Simulation summary

cubic BAs (F-43m), +3% biaxial strain in the (001) plane / GGA-PBEsol / directionally averaged hole effective mass (harmonic mean) 0.210 m_0 / strain energy 22.17 meV per atom / average in-plane stress (tensile positive) 8.335 GPa